DFT results

monoclinic HfO2 (P2_1/c, monoclinic), vacancy-scandium pair (V_O–Sc_Hf), lowest-energy configuration for each charge state by r²SCAN (remark: the supercell may bias an open shell's anisotropy; not checked against measurements) -> formation energy sensitivity to equibiaxial tensile strain in the (001) plane for the defect with charge 0, ∂E_form/∂ε 24 meV/%, dE_f/dε (uniaxial stress ∥ [100], tensile ε > 0, q = 0) -5 meV/%
α-Al2O3, nitrogen-magnesium pair (N_O–Mg_Al), lowest-energy configuration for each charge state by r²SCAN (remark: the supercell may bias an open shell's anisotropy; not checked against measurements) -> formation energy sensitivity to equibiaxial tensile strain in the (001) plane for the defect with charge 0, ∂E_form/∂ε -167 meV/%, minimum ∂E_form/∂ε over orientations, uniaxial tension along [100] with lateral relaxation, charge state 0 -77 meV/%, strain sensitivity of the defect formation energy under [100] uniaxial tensile stress, signed maximum over orientations (q = 0) -46 meV/%